DFT (PBEsol) predicts that Ag2HgSiS4 (space group Pmn2_1, #31) has a calculated Eg of 0.56 eV.
DFT (r2SCAN) gives rhodium replacing cobalt in Co2CuSi2 (space group P4/mbm, #127) (substituted fraction x = 1/12) a ΔE_sub of -0.43 eV.
hybrid DFT (HSE06) predicts that the (11-20) facet of KZn4P3 (space group R-3m, #166) (6.0 Å thick layer) has a calculated Eg of 1.34 eV.
MS-PBEl predicts that a neutral H interstitial in Pb3Sn2HgTe6 (space group Pm) (24-atom cell, from the pure elements) (remark: doubtful: it includes the strain energy of another functional's geometry) has a defect formation enthalpy ΔHf of 1.29 eV.